At the PBEsol level, platinum replacing gold in YAuBi₂ (C2/m) (1 out of 8) shows a mean density of states in a window of roughly ±0.4 eV centred on E_F of 0.463 states/eV per atom. According to vdW-DF-cx, germanium replacing carbon (next to 3 Si and 1 Ta) in TaTi₂SiC₄ (P3m1) (1 out of 16) has a mean density of states in a window of roughly ±0.4 eV centred on E_F of 0.254 states/eV per atom.